r2SCAN meta-GGA run on Ag₂Au₆Sn (C2/m) finished: reflectance at 450 nm = 58 %, reflectance at 550 nm = 75 %, reflectance at 633 nm = 78 %, reflectance at 650 nm = 78 %